Crystal; Symmetry; Functional; Remark; Result
Ni3Pd5Ag; Cmmm, orthorhombic; r2SCAN; -; formation energy from the elements -0.01 eV per atom
BaZrSeS2; Pnma, orthorhombic; r2SCAN+rVV10; -; formation energy from the elements -2.09 eV per atom
V3Fe5Zn2; P4/mmm; r2SCAN; the magnetic order is undecided; "maximum on-site magnetic moment 2.76 Bohr magnetons; Js 0.82 T; absolute spin polarisation at the Fermi level 6 %"
GaHf3N5; Pm; r2SCAN; -; "ρ 9.75 g/cc; formation energy ΔEcp relative to the most competing phases 93 meV atom⁻¹; atomization energy per atom 6.61 eV per atom"